Simulation summary

Within r2SCAN meta-GGA, a complex of a C dopant on a N site and a Zn dopant on an Al site in wurtzite AlN (charge 0, atom: Al with 3 N at 1.87 to 1.92 Å and 1 C at 1.94 Å, 1.9 Å from the defect) (remark: the ground state's spin is unsure) is found to have a QTAIM atomic charge of Al in the ground state of 2.39 e and a Δq_Bader(Al) relative to the pristine bulk of -0.02 e.
A surface Al atom (bonded to 3 O, and to F of the adsorbate; 0.2 Å above the adsorbate-free surface's top heavy atom) beside intact adsorbed CH3F on bare α-Al2O3(0001) (coverage 0.73 per nm²) was studied in r2SCAN on r2SCAN+rVV10 geometries, where its atoms-in-molecules (AIM) charge on Al in the ground state equals 2.48 e and its Bader charge on Al in the core-hole state, including the charge of the hole equals 2.98 e.